DFT results

bare Ge(100), with buckled dimers (p(2×2)), methylsilane adsorbed, 1.28 nm² cell by r2SCAN+rVV10 => shortest distance from the molecule's H to the surface's Ge 1.92 angstrom, maximum Si-H bond strain in the molecule on adsorption 4 %